First-principles data

Formula & Case & Theory & Remark & Solution energy (taking up rock-salt BaO and giving off monoclinic HfO2) [eV per Ba] & Change on doping in the vacuum-level step (face near the dopants minus far face) [eV] \\
\hline
a free-standing (101) film of 6 cation layers cut from tetragonal (P42/nmc) Hf0.5Zr0.5O2 & indexed on a 3.6 × 3.6 × 5.2 Å cell, Hf and Zr in alternate planes, bare, doped with 1 Ba for Hf and 1 O vacancy per 45 Å² cell, dopants in the second cation layer & r2SCAN+rVV10 & not checked against measurements; the doped film is only metastable & 0.075 & -0.65 \\